Calculated properties

| Compound | Space group | Method | Lattice parameter along the a axis [Å] | Lattice parameter c [Å] | ρ_calc [g/cc] | Mean nearest-neighbour distance [Å] | expt. |
|---|---|---|---|---|---|---|---|
| hcp Ni | P63/mmc | PBEsol | 2.443 | 4.020 | 9.378 | 2.443 | a = 2.5, c = 4.09 Å (α, hcp); Ni (α): density 8.9 g/cm³ (293 K) |